[DFT-PBEsol] Sc2CdSe4 in Fd-3m: electron effective mass = 0.14 m_e
[DFT-PBE] Tl2ZnTiS4 in C2/m, +1.5% shear strain between [100] and [010] (remark: doubtful): electron effective mass = 0.59 m_e
[revPBE+D3(BJ)] GaInSTe in Pmn2_1, +1.5% [100] uniaxial strain: electron effective mass = 0.24 m_e
[DFT-PBE] InScO3 in C2/m: electron effective mass = 0.42 m_e
[DFT-PBEsol] O5SnW in Pmc2_1, +1% [001] uniaxial strain: electron effective mass = 1.27 m_e
[PBE+rVV10L] GeO8Zr3 in C2/m, same cell size and shape as Sn3GeO8: electron effective mass = 0.63 m_e
[DFT (LDA)] AlInN6Sc2Y2 in P2/m: electron effective mass = 0.36 m_e
[DFT-PBE] InKSe2 in I-42d, +2% biaxial (001) strain at constant perpendicular cell length: electron effective mass = 0.28 m_e
[DFT-PBE] BGaP2 in R3m, +1.6% biaxial (0001) strain at constant perpendicular cell length: electron effective mass = 0.34 m_e
[DFT (LDA)] β-In2S3, -1.5% biaxial (001) strain at constant perpendicular cell length: electron effective mass = 0.16 m_e
[DFT (LDA)] AlBrCuI3 in Cm, at a pressure of 0.5 GPa: electron effective mass = 0.56 m_e
[DFT-r2SCAN] MgO4Zn3 in Cc, under biaxial strain of -2% in the (001) plane: electron effective mass = 0.25 m_e
[SCAN] AlN2Y in R-3m, same cell size and shape as YScN2: electron effective mass = 0.38 m_e
[DFT-PBE] Cd2N4WZn in Pc, +1.5% biaxial (001) strain at constant perpendicular cell length: electron effective mass = 0.76 m_e
[GLLB-SC] O5Ta2 in Cmmm, +1.6% axial strain along [100] at fixed cross-section (remark: doubtful): electron effective mass = 0.54 m_e
[DFT (LDA)] BiNaO6Ti2 in P4mm, at a pressure of 4 GPa (remark: doubtful): electron effective mass = 0.73 m_e